Calculated properties

r2SCAN+rVV10 with HSE06 band edges gives a Tm-for-Li substitution in AlH8LiN4 (No. 14) (assuming phase equilibrium with the bulk decomposition products) (remark: further charges may be stable) a formation energy at the VBM for charge state +2 of -3.44 eV, a formation energy at the VBM for charge state +1 of -0.12 eV and a formation energy at the VBM for charge state 0 of 4.60 eV.